- Sc6In2O [Fm-3m, cubic]: MACE-MPA-0 (machine-learned potential) longitudinal sound velocity v_l (polycrystalline) 5.385 km s⁻¹, transverse sound velocity v_t of the polycrystalline aggregate 3.171 km s⁻¹, θ_D from elastic constants 382.7 K
- YFeF6 [Fm-3m, cubic]: PET-OMat-S (machine-learned potential) longitudinal sound velocity v_l (polycrystalline) 6.626 km s⁻¹, transverse sound velocity v_t of the polycrystalline aggregate 3.467 km s⁻¹, θ_D from elastic constants 443.0 K